Calculated properties

According to DFT-r2SCAN, the (112̄0) surface of InBi (indium bismuthide) (P6̄m2) (film thickness 12.0 Å) has a ⟨dNN⟩ of 3.192 angstrom, a geometric slab thickness excluding atomic radii of 10.06 angstrom and a smallest interatomic separation of 3.081 angstrom. At the DFT-PBEsol level, the (112̄0) GdCuGe surface (P6₃/mmc) (film thickness 6.3 Å) shows a ⟨dNN⟩ of 2.576 angstrom, a geometric slab thickness excluding atomic radii of 4.407 angstrom and a smallest interatomic separation of 2.373 angstrom. At the DFT-HSE06 level, the (100) surface of baryte (barium sulfate) (film thickness 13.3 Å) shows a ⟨dNN⟩ of 1.678 angstrom, a geometric slab thickness excluding atomic radii of 11.71 angstrom and a smallest interatomic separation of 1.452 angstrom. According to DFT-r2SCAN, the (110) surface of La4PdAg3 (P4/mmm) (5.3 Å film) has a ⟨dNN⟩ of 2.979 angstrom, a geometric slab thickness excluding atomic radii of 2.946 angstrom and a smallest interatomic separation of 2.841 angstrom. According to DFT-r2SCAN, the (100) MgPdGa surface (Pnma) (film thickness 8.7 Å) has a ⟨dNN⟩ of 2.616 angstrom, a geometric slab thickness excluding atomic radii of 7.821 angstrom and a smallest interatomic separation of 2.489 angstrom. According to DFT-HSE06, the (110) surface of Ba2SrCl6 (Immm) (8.2 Å film) has a ⟨dNN⟩ of 3.058 angstrom, a geometric slab thickness excluding atomic radii of 6.334 angstrom and a smallest interatomic separation of 2.979 angstrom. At the DFT-r2SCAN level, the (100) Cu₂GaAsSe₄ surface (I4̄2m) (film thickness 14.2 Å) shows a ⟨dNN⟩ of 2.402 angstrom, a geometric slab thickness excluding atomic radii of 13.95 angstrom and a smallest interatomic separation of 2.322 angstrom. At the DFT-PBEsol level, the (010) K₃BiO₄ surface (P1̄) (film thickness 12.3 Å) shows a ⟨dNN⟩ of 2.242 angstrom, a geometric slab thickness excluding atomic radii of 11.28 angstrom and a smallest interatomic separation of 2.004 angstrom.